Simulation summary

Task: estimate the DFT (r2SCAN) result for PbSn<sub>2</sub>ZnTe<sub>4</sub> (#99).
Answer: length of lattice vector a 4.454 Å, c-axis lattice parameter 12.62 Å, density 6.766 g cm⁻³, average distance from each atom to its closest neighbor 2.972 Å, shortest center-to-vertex distance in the Sn coordination polyhedron 2.945 Å and longest Sn–neighbour distance in the first coordination sphere 3.643 Å